{"formula": "KI", "sg": "Pm-3m", "case": "(110) surface, 6.1 Å film", "xc": "r2SCAN+D4", "electron affinity [eV]": 1.51, "observed": "KI (Fm-3m): electron affinity = 1.2 eV"}
{"formula": "(010)-oriented orthorhombic In₂BrI surface", "sg": "Amm2, #38", "case": "thickness t = 9.3 Å", "xc": "LDA", "electron affinity [eV]": 3.87}
{"formula": "trigonal Zn₂NCl", "sg": "P3m1, #156", "case": "2D slab, 1L", "xc": "PBEsol+D3", "remark": "doubtful", "electron affinity [eV]": 3.57}
{"formula": "(010)-oriented monoclinic InAl₃N₄ surface", "sg": "Cm, #8", "case": "thickness t = 8.0 Å", "xc": "PBEsol", "electron affinity [eV]": 3.86}